- hexagonal Mg2PCl (P-6m2), O incorporated on the Cl sublattice, 1 out of 8: GGA-PBEsol lattice parameter a 4.432 Å, c 5.143 Å, doped-site bond distance d_avg, averaged over the 5 nearest neighbours 2.141 Å, volume change per atom -2.527 %
- 4Hb-TaSe2, 2D form, 1 monolayer: LDA cleavage energy Ecl 0.53 J m⁻²
- trigonal MnPdTe2 (P-3m1): MACE-MPA-0 (machine-learned potential) Hill shear modulus 12.53 GPa, Young's modulus E in the Hill approximation 34.54 GPa, elastic constant C11 65.96 GPa, elastic constant C12 41.22 GPa, elastic constant C13 34.99 GPa, elastic constant C33 71.98 GPa
- monoclinic ordered Sn0.75Si0.25O2 (C2): GGA-PBE conduction-band effective mass 0.30 m_0
- tetragonal PbSnO2 (I-4m2), neutral O monovacancy (site 3 of 4), 32 atoms per supercell, pure elements as reference: r²SCAN+rVV10 (remark: doubtful) ΔEf 4.43 eV
- tetragonal TiNbC2 (P4/mmm), neutral Ti monovacancy, 32 atoms per supercell, pure elements as reference: PET-OMat-S (machine-learned potential) ΔEf 5.95 eV
- monoclinic ordered PdSi0.75Ge0.25 (Pm): r²SCAN average DOS within approximately ±0.4 eV of the Fermi level 0.248 states/eV per atom
- NbWS4 (P-6m2), Ta substituting for Nb, 25% Ta: optB88-vdW average DOS within approximately ±0.4 eV of the Fermi level 0.356 states/eV per atom
- hexagonal NbMoS2Se2 (P-6m2), Sb incorporated on the Mo sublattice, 1 out of 4: TPSS (remark: doubtful: the cells may differ in a second way, such as a distortion that only some of them made, so their differences needn't come from the stated change) average DOS within approximately ±0.4 eV of the Fermi level 0.562 states/eV per atom
- zinc-blende CdSe (F-43m): PET-OMat-S (machine-learned potential) formation energy -0.62 eV per atom; vs measured: CdSe (hexagonal, P63mc): formation enthalpy -136 kJ/mol, or -0.705 eV/atom
- trigonal Ag2In3 (P-3m1): r²SCAN average DOS within approximately ±0.2 eV of the Fermi level 0.377 states/eV per atom
- trigonal TiTa2 (P-3m1), (0001) facet, slab thickness = 14.1 Å: GGA-PBE vacuum work function 3.85 eV
- tetragonal BSbO4 (I-4), neutral Li in an interstitial position, 24 atoms per supercell, pure elements as reference: r²SCAN+D4 (remark: doubtful: it includes the strain energy of another functional's geometry) ΔEf -2.76 eV
- monoclinic ordered CdS0.5Se0.375Te0.125 (Pm), neutral Se monovacancy (site 1 of 3), 32-site supercell: GGA-PBE average outward relaxation of the first-neighbor shell around the defect -0.265 Å, largest displacement magnitude among host-lattice atoms 0.826 Å
- orthorhombic ZnAs, (001) facet, slab thickness = 7.6 Å: GGA-PBE E_vac − E_VBM 4.73 eV
- antifluorite Na2Te, (110) facet, slab thickness = 12.9 Å: HSE06@PBE computed electronic band gap 2.67 eV
- AlOF (Pmmn), sheet, 1 layer: PET-OMat-S+D3(BJ) (machine-learned potential) cleavage energy Ecl 0.36 J m⁻²
- rhombohedral Nb2WV3C3 (R3): PET-OMat-S (machine-learned potential) formation energy -0.42 eV per atom
- ScInAl2N4 (P3m1), (11-20) surface, 5.0 Å film: HSE06 E_vac − E_VBM 5.31 eV
- Co3Pd2, slab model of the (001) surface, film thickness ~8 Å, {210}-oriented with respect to the parent cubic axes, Ni in place of the outermost Pd: WC computed electronic band gap 0.00 eV
- gamma-AlH3, (010) facet, slab thickness = 11.0 Å: r²SCAN (remark: doubtful: it includes the strain energy of another functional's geometry) specific surface energy 0.56 J m⁻²
- FeB-type TiSi (Pnma), (001) surface, 9.9 Å film: rev-vdW-DF2 average DOS within approximately ±0.2 eV of the Fermi level 0.862 states/eV per atom
- trigonal ordered Sc4.5Al4.5SN8 (P3), dopants on nearby sites: LAK (remark: doubtful: it includes the strain energy of another functional's geometry) pair interaction energy (negative = attractive) -1.589 eV
- ZrTiN (Cmmm), (100) surface, 10.4 Å film: GGA-PBEsol average nearest-neighbour interatomic distance 2.114 Å, separation of the film's two opposite outermost atomic planes 9.426 Å, shortest interatomic contact 2.001 Å
- Ir2NbVO8 (Pmmm), Cl substituting for O (next to 1 Ir and 2 Nb), 1 in 16: r²SCAN (remark: doubtful: it includes the strain energy of another functional's geometry) substitution energy 3.91 eV
- rhombohedral ordered AlP0.5As0.5 (R3m), (11-20) facet, slab thickness = 3.9 Å: r²SCAN specific surface energy 0.75 J m⁻²
- orthorhombic TiPdSi2 (Pmc21), (010) facet, slab thickness = 9.5 Å: optB88-vdW (remark: doubtful: it includes the strain energy of another functional's geometry) specific surface energy 1.54 J m⁻²
- CdZn3S3Te (Pmm2): PBE+D3(BJ) V/N 23.1 Å^3/atom
- monoclinic Mo4ReS10 (Cm), 2D form, 1 monolayer: MACE-MPA-0 (machine-learned potential) (remark: doubtful: it includes the strain energy of another functional's geometry) formation energy -0.76 eV per atom
- monoclinic ordered In0.25Ga0.625Al0.125N (Pm), neutral Ga interstitial, 32-site supercell: GGA-PBE largest displacement magnitude among host-lattice atoms 0.870 Å
- monoclinic ordered Al1.5Ga0.5O3 (Cm), N incorporated on the O sublattice (site 3 of 6), 1 out of 24: r²SCAN lattice parameter a 12.01 Å, b-axis length 2.948 Å, c 5.680 Å, doped-site bond distance d_avg, averaged over the 4 nearest neighbours 2.005 Å, volume change per atom 0.705 %
- 4H-PbI2, 2D form, thickness of 2 layers: r²SCAN+D3(BJ) conduction-band effective mass 0.27 m_0